First-principles data

Task: estimate the r2SCAN ΔSCF result for a Ga atom (neighbours O at 1.83, 1.85 and 1.93 Å; H at 1.55 Å; nearest metal Ga at 2.73 Å; 1.55 Å from the defect) at an O vacancy holding one H (charge +1; as H on metal; the missing O was bonded to 3 In and 1 Ga; nearest metals Ga at 1.9 Å, In at 2.5 Å, In at 2.5 Å, In at 2.6 Å and Ga at 3.3 Å) in low-density a-InGaZnO4 (ρ = 5.53 g/cm³) (remark: not checked against measurements; a learned potential made the glass; without the cell's charged background, about 0.2 eV higher per unit of positive charge).
Answer: core-electron binding energy shift ΔCEBE of Ga 2p from the Ga mean in the defect-free film 0.32 eV